First-principles data

Task: estimate the DD-PBE0 on HSE06 geometries result for interstitial Cu in monoclinic HfO2 (P21/c) (charge 0, spin 1/2, about C1 symmetry, nucleus: Hf with 7 O at 2.05 to 2.24 Å, 4.83 Å from the atom with the most spin) (remark: hardly checked against measurements for such a metal; this charge is never the stable one; the orbital term is left out, and may be large; the isotropic part lacks core polarization).
Answer: isotropic hyperfine coupling constant of ¹⁷⁷Hf 23.4 MHz and ¹⁷⁷Hf anisotropic hyperfine parameter b (A∥ = a + 2b) -0.68 MHz